Crystal & Symmetry & System & Method & Difference in optical absorption threshold between polarizations [eV] & α at λ = 589 nm [per μm] & Theoretical maximum solar cell efficiency for a film 500 nm thick [%] & High-frequency dielectric constant ε_∞ in the independent-particle approximation & Abbe number V_d \\
\hline
AlSbO4 (aluminum antimonate) & Pna21 & gap: G0W0, wavelength: 589, thickness: 500 & r²SCAN+rVV10 with independent particles and G0W0's gap & 0.40 & 0.00 & 0.0 & 3.38 & 58.7 \\